Calculated properties

## Cd4SSe2Te (I-42m)
PBEsol results
formation energy: -0.53 eV atom⁻¹

## α-TeVO4 (P21/c), (001) surface, 6.0 Å film
r²SCAN results
net magnetic moment μ: 0.17 Bohr magnetons per atom

## monoclinic HgGeSe (P2<sub>1</sub>/m)
LDA results
remark: doubtful: it includes the strain energy of another functional's geometry
formation energy: -0.12 eV atom⁻¹

## orthorhombic LaInPo<sub>2</sub> (Amm2), (010) surface, 8.9 Å film
vdW-DF results
ionization potential (IP): 4.55 eV

## AuAg7 (Fm-3m), Mg substituting for Ag (next to 12 Ag), 1 in 28
r²SCAN results
lattice parameter a: 8.215 Å
mean distance between the dopant and its 12 nearest neighbours: 2.904 Å
ΔV<sub>atom</sub>/V<sub>atom</sub>: 0.141 %

## tetragonal AgIn<sub>4</sub>AlSe<sub>8</sub> (P-42m), neutral O interstitial (O<sub>i</sub>), 28-atom cell, from the pure elements
HSE06 results
remark: doubtful: it includes the strain energy of another functional's geometry
formation energy: -0.94 eV

## Sn2Ge4SeTe5 (P1), neutral Sn vacancy (next to 1 Se and 5 Te), 24-atom cell
HSE06 results
computed largest eigenvalue gap in the neighborhood of the Fermi level: 0.437 eV
computed highest occupied to lowest unoccupied eigenvalue gap: 0.000 eV

## NiAs-type aluminum monophosphide, Si on the P site (SiP), 6.25% Si
MGGAC results
near-Fermi-level density of states (DOS, window half-width ≈ 0.4 eV): 0.153 states/eV per atom

## orthorhombic Sn<sub>2</sub>ZnO<sub>3</sub> (Pmmn), sheet, 2 layers
rVV10 results
ionization potential (IP): 4.62 eV

## La2FeAlO6 (I4/m), neutral Fe vacancy, 40-atom cell
OFR2 results
remark: not the ground state
total magnetic moment per cell: 6 Bohr magnetons
maximum atom-resolved spin moment: 1.699 Bohr magnetons

## Ga5AlN5As (Cm), neutral As-on-Ga antisite (site 5 of 5), 36-atom cell
OFR2 results
near-Fermi-level density of states (DOS, window half-width ≈ 0.4 eV): 0.048 states/eV per atom

## monoclinic Ga<sub>5</sub>AlNP<sub>5</sub> (Pm)
r²SCAN results
lattice parameter a: 5.262 Å
lattice constant b: 3.753 Å
c: 11.31 Å